Q: What does DFT-PBEsol give for tetragonal intermetallic TiCoCuAl (space group P4mm) (+1.6% (001) biaxial strain)?
A: The volume is 12.9 A^3/atom.

Task: estimate the SCAN result for Nb2CoInS2 (space group Pm).
Answer: electronic density of states near the Fermi level (within about 0.2 eV) 0.485 states/eV per atom

Q: What does RPBE give for orthorhombic tantalum tungsten germanide (Ta2WGe6) (space group C222)?
A: The formation enthalpy is -0.01 eV atom⁻¹.

Task: estimate the PBE+U result for orthorhombic MnSrOF4 (space group Fdd2).
Answer: volume 13.7 A^3/atom

Task: estimate the DFT-PBE result for trigonal intermetallic IrRhCo8 (space group P3m1) (-1.5% (0001) biaxial strain).
Answer: lattice parameter a 2.548 Å, unit cell dimension c 20.54 Å, density ρ 11.02 g/cm3, avg. NN distance rNN 2.489 Å, minimum distance from Ir to its nearest neighbors 2.548 Å and maximum first-shell bond length around iridium 2.627 Å

Task: estimate the DFT-PBEsol result for ferroelectric sodium nitrite (-2.4% (100) biaxial strain).
Answer: maximum first-shell bond length around oxygen 1.266 Å and εzz (z normal to the (100) plane) 2.639 %

Task: estimate the SevenNet-l3i5+D3(BJ) (machine-learned potential) result for ZnSnO2 (space group I4mm) (remark: without LO-TO splitting).
Answer: maximum zone-center phonon frequency (no LO-TO splitting) 465 1/cm

Q: What does revTPSS give for rhombohedral indium gold antimonide (In2Au3Sb5) (space group R3m) (remark: doubtful: it includes the strain energy of another functional's geometry)?
A: The formation enthalpy is 0.20 eV atom⁻¹.

Q: What does SevenNet-l3i5 (machine-learned potential) give for Pb2ZrTiO6 (space group Amm2) (+1% uniaxial strain along [100])?
A: The strain energy Es is 0.455 meV per atom and the longitudinal stress in uniaxial tension (+) or compression (−) is 1.026 GPa.

Task: estimate the PET-MAD-S 1.6 (machine-learned potential) result for monoclinic Hg4SSe3 (space group Cm).
Answer: volume 28.9 A^3/atom

Q: What does hybrid DFT (HSE06) give for chalcopyrite ZnGeAs2 (space group I-42d)?
A: The computed energy gap is 1.05 eV.
Experimentally, ZnGeAs2 (I-42d) has a band gap of 1.15 eV.

Q: What does PET-MAD-S 1.6 (machine-learned potential) give for Zr2VN3 (space group P-6m2)?
A: The C44 is 109.3 GPa.

Q: What does MACE-MPA-0 (machine-learned potential) give for cubic Li5PO (space group F-43m)?
A: The volume is 15.2 A^3/atom.

Task: estimate the rev-vdW-DF2 result for h-BN (space group P63/mmc) (at 3 GPa) (remark: doubtful).
Answer: hole effective mass (harmonic mean over directions) 0.885 m_0

Q: What does DFT-PBEsol give for tetragonal GaCu4AsO8 (space group I-4m2)?
A: The electronic density of states near the Fermi level (within about 0.4 eV) is 0.305 states/eV per atom, the spin polarization P close to the Fermi level is -6.06 % and the maximum site-projected spin moment is 0.535 μ_B.

Task: estimate the PET-OMat-S (machine-learned potential) result for rhombohedral manganese zinc oxide (MnZnO3) (space group R32).
Answer: volume 10.2 A^3/atom